* Cd2SeTe in P3m1, (11-20) surface, 6.8 Å film: optB88-vdW VBM depth below vacuum 5.76 eV
* CoP2 in P21/c, (010) surface, 11.1 Å film: PW91 VBM depth below vacuum 5.17 eV
* SiGeO4 in No. 20, (1 1 0)-oriented surface, 5.0 Å thick layer: PBE (remark: doubtful: the cells may differ in a second way, such as a distortion that only some of them made, so their differences needn't come from the stated change) VBM depth below vacuum 8.45 eV
* Al2SeS in No. 160, two-dimensional (2D) nanosheet, N = 3 layers: LDA (remark: doubtful) VBM depth below vacuum 5.55 eV
* HfZr3O8 in Immm, (001) surface, 6.9 Å film: HSE06 VBM depth below vacuum 8.46 eV
* Sb2SSeTe in No. 160, two-dimensional (2D) nanosheet, N = 2 layers: PBE+D3(BJ) (remark: doubtful) VBM depth below vacuum 5.83 eV
* Zn4S2SeTe in No. 8, (0 1 0)-oriented surface, 10.1 Å thick layer: PBE VBM depth below vacuum 5.68 eV
* BiSbSe2Te in R3m, sheet, 2 layers: LDA (remark: doubtful) VBM depth below vacuum 5.79 eV
* cotunnite-type CaH2 in No. 62, (1 0 0)-oriented surface, 11.8 Å thick layer: PBE+D3 VBM depth below vacuum 5.62 eV
* RbBr in No. 221, (1 1 0)-oriented surface, 5.6 Å thick layer: HSE06@PBE VBM depth below vacuum 6.10 eV
* HfZrSe4, neutral Hf vacancy in a sheet, 24-atom cell: HSE03 VBM depth below vacuum 6.28 eV
* CaCN2 in R-3m, (11-20) surface, 5.6 Å film: PBE VBM depth below vacuum 4.15 eV